Calculated properties

Within PBE, monoclinic Al2Cd2InO8Sc in No. 6 (pressurized to 3 GPa) is found to have a length of lattice vector a of 5.752 angstrom, a lattice parameter b of 3.309 angstrom, a cell parameter along the c axis of 9.163 angstrom, a crystal density of 5.524 g/cm^3, a mean NN distance of 1.989 angstrom and a shortest Al–neighbor distance in the first coordination shell of 1.841 angstrom.